formula & case & method & remark & binding energy to a neighbouring W vacancy (positive if they attract) [eV] \\
\hline
substitutional Cu on the W site in amorphous Ru46W28N26 & sample mean, one value per site & RPBE on r2SCAN geometries & not checked against measurements; a learned potential made the glass; only 2 sites gave a value; sites were chosen for an easy hop of the host's atom & -0.18 \\